Q: What does PET-MAD-S 1.6 (machine-learned potential) give for orthorhombic Ge1 Hf3 Si1 Ta1 [Aem2, #39]?
A: The bulk modulus is 139 GPa.

Task: estimate the r2SCAN result for a neutral germanium-site vacancy (V(Ge)) (site 2 of 4) in monoclinic Ge5 Ni5 Pt3 Si3 [Cm, #8] (32-site supercell) (remark: doubtful: the average over energy may be far from the value at the Fermi level itself, and can even change the other way).
Answer: average DOS within approximately ±0.4 eV of the Fermi level 0.316 states/eV per atom

Q: What does HSE06 give for monoclinic Au5 In8 Sb2 [Cm, #8]?
A: The average DOS within approximately ±0.4 eV of the Fermi level is 0.284 states/eV per atom.

Task: estimate the r2SCAN result for rhombohedral Au4 Cu1 Ga2 Sr1(10-10) [R-3m, #166] (d_slab = 3.8 Å).
Answer: average DOS within approximately ±0.2 eV of the Fermi level 0.292 states/eV per atom